the reaction SiBrI* → SiBr* + I* on Mo/Si-terminated tetragonal MoSi2(110) by r2SCAN+rVV10//rev-vdW-DF2 (remark: the same calculation in rev-vdW-DF2 missed its lab check; no saddle, as the path falls straight to the products) => E_a along the proposed path (from the adsorbed reactant) 0.07 eV